DFT-r2SCAN run on rhombohedral BaSbO₃ (space group R3̄) finished: hole mass (harmonic mean over directions) = 0.629 m_e
WC run on tetragonal Na₂MoF₅ (space group P4/mmm) (remark: not the ground state) finished: largest spin moment on one atom = 1.889 μB
SOGGA run on tetragonal Cs₃RbPd₂H₈ (space group P4̄) finished: electron effective mass = 1.16 m_e
B1WC run on monoclinic Ba₂Sr₂AsSbBr₂ (space group P2/m) finished: computed band gap = 1.6 eV
DFT-r2SCAN run on Ir2In2B (space group Immm) finished: lattice constant a = 3.315 Å, lattice constant b = 5.599 Å, lattice constant c = 8.591 Å, density = 13.01 g/cm³, mean distance to the nearest neighbour = 2.403 Å, shortest distance from Ir to its first shell of neighbours = 2.121 Å
DSH run on tetragonal Ca₂SiTe₄ (space group I4̄2m) finished: computed band gap = 2.9 eV
SCAN+rVV10 run on Ca3Tl3Se2SCl3 (space group Cm) finished: formation energy = -1.8 eV/atom
SevenNet-l3i5 (machine-learned potential) run on BeZnHgTe3 (space group Cc) finished: formation energy = -0.3 eV/atom
r2SCAN+D3(BJ)-ATM run on Cs2ScInTe4 (space group C2) finished: hole mass (harmonic mean over directions) = 1.070 m_e
DFT-r2SCAN run on ilmenite-type zinc metasilicate finished: formation energy = -2.4 eV/atom [experiment: ZnSiO3 (phase not stated): formation enthalpy -1260 kJ/mol (298 K)]
PET-MAD-S 1.6 (machine-learned potential) run on tetragonal CaCu₂Zn₂ (space group I4/mmm) finished: elastic constant C44 = 32.21 GPa, Poisson's ratio (Hill average) = 0.371, longitudinal speed of sound in a polycrystal = 4.159 km/s, transverse speed of sound in a polycrystal = 1.882 km/s, elastic Debye temperature = 244.5 K
DFT-PBEsol run on trigonal Ru₃TiAl₂ (space group P3̄m1) finished: density of states within about 0.4 eV of the Fermi level = 0.636 states/eV per atom, shear modulus (Hill average) = 112.6 GPa, Young's modulus (Hill average) = 289.7 GPa, highest zone-centre vibration of the computed cell = 351.8 cm⁻¹, energy of mixing from RuAl and RuTi in the Pm-3m structure = -45.27 meV/atom, Poisson's ratio (Hill average) = 0.287
DFT-PBEsol run on orthorhombic GaAl₄N₅ (space group Immm) finished: electron effective mass = 0.52 m_e
RPA@r2SCAN run on cubic Ti₂MoZn (space group Fm3̄m) finished: formation energy = -0.1 eV/atom
LAK run on tetragonal Ba₄MgAl (space group P4/mmm) finished: density of states within about 0.2 eV of the Fermi level = 0.776 states/eV per atom
PET-OMAD-S (machine-learned potential) run on orthorhombic TaV₂W₂Mo (space group Amm2) finished: formation energy = -0.1 eV/atom
GW (G₀W₀@HSE06) run on monoclinic Ga₂AlP₂N (space group Cm) finished: computed smallest direct gap = 1.745 eV
DFT-PBEsol run on hexagonal Hf₄AlC₂As (space group P6̄m2), in the unit cell of Hf₄SnC₂As finished: resistivity from phonons at 300 K (in the basal plane) = 21.30 μΩ cm, resistivity from phonons at 300 K (along c) = 63.15 μΩ cm, electron-phonon coupling constant λ = 0.400, electrons' mean free path at 300 K = 5.802 nm
DFT-HSE06 run on tetragonal Hf₂AgIn (space group P4/mmm) (remark: without LO-TO splitting) finished: highest zone-center phonon = 157 cm-1
DFT-HSE06 run on orthorhombic VWAuPt (space group Pmmm) finished: lowest optical phonon at the zone centre (negative if imaginary) = 65.24 cm⁻¹
DFT-PBEsol run on orthorhombic BeCdSe₂ (space group Pna2₁) finished: formation energy = -0.7 eV/atom
SevenNet-l3i5 (machine-learned potential) run on orthorhombic Ti₃NbC₃N (space group Amm2) finished: bulk modulus = 263 GPa
DFT-r2SCAN run on Fe3CoNi2 (space group P4/mmm) finished: bulk modulus = 199 GPa
PBEsol+SOC run on cubic ErInCu₄ (space group F4̄3m) finished: magnetic moment = 0.4 μB/atom